Within GGA-PBEsol, rutile TiO2 with 2 Ga_Ti and 1 V_O per 8-f.u. cell (film orientation: (101), in-plane lattice: clamped to SnO2, space group: P1, configuration: lowest in energy found, axes: ideal rutile cell) (remark: not checked against measurements; for one orientation of the dopants; undoped rutile TiO2 comes out much too soft; includes local shifts around the defects) is found to have an average polar displacement of Ti along a of 0.159 Å, an average polar displacement of Ti along b of 0.085 Å and a mean Ti polar displacement ⟨u_c⟩ of 0.095 Å. Within DFT-LDA, rutile-phase TiO2 doped substitutionally with 2 Sc in place of Ti and interstitially with 2 H per 8 formula units (space group P1, lowest-energy configuration sampled, fully relaxed at zero pressure, a ≤ b in the parent rutile frame) (remark: not checked against measurements; undoped rutile TiO2 comes out much too soft; includes local shifts around the defects) is found to have an average polar displacement of Ti along a of 0.058 Å, an average polar displacement of Ti along b of 0.021 Å, a mean Ti polar displacement ⟨u_c⟩ of 0.015 Å and a point-charge polarization with formal ionic charges of 6.3 μC/cm2.